| crystal | case | functional | remark | transition level above valence band of orthorhombic Hf0.5Zr0.5O2 (+4/+3) [eV] |
|---|---|---|---|---|
| an O vacancy with added NH near the interface of orthorhombic Hf0.5Zr0.5O2(100) on amorphous SiO2 | 0.3 Å into the orthorhombic Hf0.5Zr0.5O2 from interface 1 | TASK | one site in one model; a metastable level in HSE06; the passivant doesn't stay bonded at the defect; the defect moves or rebonds away from this site; includes a wider rearrangement of the stack; its depth differs with its charge; the same calculation in HSE06 missed its lab check | 1.71 |